Calculated properties

compound  system  method  remark  result
In-Ga-Zn oxide (amorphous, 1:1:2 metal atomic ratio)  nearest metal to an H on metal at an O vacancy holding two H (charge +2)  LAK on r2SCAN geometries  such values missed their lab check; a learned potential made the glass; some sites include a lasting rearrangement of the glass  absolute ⁶⁷Zn C_Q (mean of 6 sites where that metal is Zn) 25.3 MHz; unsigned ⁶⁷Zn QCC (C_Q), min. over 6 Zn sites 19.4 MHz; maximum absolute nuclear quadrupole coupling constant C_Q of zinc-67 among 6 sites where that atom is zinc 38.3 MHz; site-to-site variation in the absolute ⁶⁷Zn quadrupole coupling constant C_Q (1σ, 6 zinc sites) 7.1 MHz
amorphous gallium zinc oxide with an atomic Ga:Zn ratio of 5:1  metal atom (of those within 4 Å) whose 1s level changes most at an O vacancy (charge +2)  LAK on r2SCAN geometries  such values missed their lab check; a learned potential made the glass; most sites include a lasting rearrangement of the glass  absolute ⁶⁷Zn C_Q (mean of 7 sites where that metal is Zn) 30.4 MHz; unsigned ⁶⁷Zn QCC (C_Q), min. over 7 Zn sites 17.8 MHz; maximum absolute nuclear quadrupole coupling constant C_Q of zinc-67 among 7 sites where that atom is zinc 45.9 MHz; site-to-site variation in the absolute ⁶⁷Zn quadrupole coupling constant C_Q (1σ, 7 zinc sites) 13.0 MHz